Computed values

Al3CuNb2 (P6_3/mmc, no. 194) was studied in r2SCAN, where its lattice parameter a equals 5.125 Å, its cell parameter along the c axis equals 7.958 Å, its calculated density equals 6.059 g cm⁻³, its mean nearest-neighbour (NN) spacing equals 2.622 Å and its minimum distance between any two atoms equals 2.493 Å.
InAl2P3 (Cc) was studied in HSE06, where its lattice parameter a equals 6.860 Å, its b-axis length equals 11.90 Å, its cell parameter along the c axis equals 6.856 Å, its calculated density equals 3.292 g cm⁻³, its mean nearest-neighbour (NN) spacing equals 2.391 Å and its angle β between the conventional lattice vectors a and c equals 109.3 °.
The Re_Mo defect (10-fold site) in MoS2Te2W (Pmm2, no. 25) (substitution level 1/4) was studied in r2SCAN+rVV10, where its lattice parameter a equals 3.348 Å, its b-axis length equals 13.56 Å, its cell parameter along the c axis equals 5.807 Å, its mean dopant–neighbour distance over the 2 closest atoms equals 2.351 Å and its ΔV/V (per-atom volumes) equals -0.008 %.
BeHgTe4Zn2 (I-4, no. 82) was studied in r2SCAN, where its lattice parameter a equals 6.108 Å and its cell parameter along the c axis equals 12.21 Å.
Within PBEsol, Ge2LaNi4 (I4/mcm, no. 140) is found to have a lattice parameter a of 7.358 Å and a cell parameter along the c axis of 7.434 Å.
Within HSE06, the B_Si defect in distrontium zinc disilicate (P-42_1m, no. 113) (substitution level 1/8) is found to have a lattice parameter a of 7.984 Å, a cell parameter along the c axis of 5.165 Å, a mean dopant–neighbour distance over the 4 closest atoms of 1.470 Å and a ΔV/V (per-atom volumes) of -1.151 %.
Hf4RhAu (P4/mmm) was studied in r2SCAN, where its lattice parameter a equals 3.241 Å and its cell parameter along the c axis equals 11.13 Å.
OPoSr2 (P4/nmm, no. 129) was studied in HSE06, where its lattice parameter a equals 4.833 Å, its cell parameter along the c axis equals 9.650 Å, its calculated density equals 5.898 g cm⁻³, its mean nearest-neighbour (NN) spacing equals 2.668 Å and its minimum distance between any two atoms equals 2.358 Å.
Within r2SCAN, CHfNZr (P4mm, no. 99) is found to have a lattice parameter a of 3.264 Å and a cell parameter along the c axis of 13.86 Å.
Within r2SCAN, Al substituting for B (9-fold site) in Ba2Pd5B4 (C2/m) (1 in 12) is found to have a lattice parameter a of 10.56 Å, a b-axis length of 5.658 Å, a cell parameter along the c axis of 7.767 Å, a mean dopant–neighbour distance over the 2 closest atoms of 2.119 Å and a ΔV/V (per-atom volumes) of 2.734 %.
Pt2Se4Te2Zr (Cm, no. 8) was studied in r2SCAN+D3(BJ), where its lattice parameter a equals 19.08 Å, its b-axis length equals 3.811 Å, its cell parameter along the c axis equals 6.034 Å, its calculated density equals 7.968 g cm⁻³, its mean nearest-neighbour (NN) spacing equals 2.584 Å and its angle β between the conventional lattice vectors a and c equals 90.83 °.
As7In8P (Cm, no. 8) was studied in r2SCAN, where its lattice parameter a equals 7.448 Å, its b-axis length equals 4.301 Å and its cell parameter along the c axis equals 28.20 Å.
Within r2SCAN, Al3As4In5Sb4 (R3m, no. 160) is found to have a lattice parameter a of 4.371 Å and a cell parameter along the c axis of 85.80 Å.
Within r2SCAN, the As_S defect (site 2 of 3) in Pb7S3Se4 (Cm, no. 8) (substitution level 1/9) is found to have a lattice parameter a of 7.433 Å, a b-axis length of 4.288 Å, a cell parameter along the c axis of 24.88 Å, a mean dopant–neighbour distance over the 6 closest atoms of 2.972 Å and a ΔV/V (per-atom volumes) of -0.160 %.
Within r2SCAN, the Cu_Zn defect (next to 4 Co and 8 Zn) in CoMnZn2 (P4mm, no. 99) (substitution level 1/16) is found to have a lattice parameter a of 3.716 Å, a cell parameter along the c axis of 7.471 Å, a mean dopant–neighbour distance over the 12 closest atoms of 2.615 Å and a ΔV/V (per-atom volumes) of -0.376 %.
The C_O defect (4-fold site) in antiferrodistortive strontium titanium trioxide (substitution level 1/24) was studied in HSE06, where its lattice parameter a equals 5.559 Å, its cell parameter along the c axis equals 7.793 Å, its mean dopant–neighbour distance over the 2 closest atoms equals 2.072 Å and its ΔV/V (per-atom volumes) equals 1.981 %.